DFT results

We ran LDA on the (110) surface of FeCoPd2 [Pmmm] (8.8 Å film) and found that its DOS near E_F (about ±0.2 eV) is 1.113 states/eV per atom, its spin polarization near the Fermi level is -73.82 % and its maximum site-projected spin moment is 2.987 Bohr magnetons.